Calculated properties

MnFe3 (P63/mmc) by PBEsol (remark: doubtful; without LO-TO splitting) → maximum zone-center phonon frequency (no LO-TO splitting) 316 cm^-1
Bi2MgO6 (P-31m) by rev-vdW-DF2 (remark: without LO-TO splitting) → maximum zone-center phonon frequency (no LO-TO splitting) 545 cm^-1
ScNa2SbTe4 (P2/m) by MACE-MPA-0 (machine-learned potential) (remark: without LO-TO splitting) → maximum zone-center phonon frequency (no LO-TO splitting) 197 cm^-1
CuHg2TlTe4 (Cm) by MACE-MPA-0 (machine-learned potential) (remark: without LO-TO splitting) → maximum zone-center phonon frequency (no LO-TO splitting) 141 cm^-1
silver tetrachloroaluminate (I-4) by PBEsol (remark: without LO-TO splitting) → maximum zone-center phonon frequency (no LO-TO splitting) 474 cm^-1
ZrRb2Cl4Br2 (I4/m) by LDA (remark: without LO-TO splitting) → maximum zone-center phonon frequency (no LO-TO splitting) 316 cm^-1
BiAuSr (P-6m2) by PET-OMat-S (machine-learned potential) (remark: without LO-TO splitting) → maximum zone-center phonon frequency (no LO-TO splitting) 121 cm^-1
Co7Ag (P4/mmm) by SevenNet-l3i5 (machine-learned potential) (remark: without LO-TO splitting) → maximum zone-center phonon frequency (no LO-TO splitting) 286 cm^-1